DFT results

YScCu (I4mm)
functional: OFR2
volume: 21.9 Å³/atom

In2Ga2Sb3As (P3m1), under biaxial strain of +3% in the (0001) plane
functional: r2SCAN meta-GGA
volume: 31.9 Å³/atom

TaAl2 (P4/nmm)
functional: WC
volume: 17.4 Å³/atom

GaAlAsSb (Pmc21), under biaxial strain of +0.5% in the (100) plane
functional: r2SCAN meta-GGA
volume: 26.1 Å³/atom

CaGa2S2Te2 (C2)
functional: HISS
volume: 29.0 Å³/atom

cubic MnZrF6 (Fm-3m), +0.5% biaxial strain in the (001) plane
functional: r2SCAN meta-GGA
volume: 17.6 Å³/atom

HfIrGe2 (P4/nmm)
functional: DFT (PBEsol)
volume: 16.7 Å³/atom

Ba4Ir2Pt2C3N (Fmmm)
functional: PET-OMat-S (machine-learned potential)
volume: 22.3 Å³/atom

Ga3AlN2P2 (P3m1), +0.75% uniaxial strain along [11-20]
functional: r2SCAN meta-GGA
volume: 15.6 Å³/atom

Ti2V2C3N (Cmmm)
functional: BEEF-vdW
volume: 9.5 Å³/atom

TiVGe4 (F222)
functional: DFT (PBEsol)
volume: 14.8 Å³/atom

PtAuBi3 (P21/m)
functional: r2SCAN meta-GGA
volume: 26.1 Å³/atom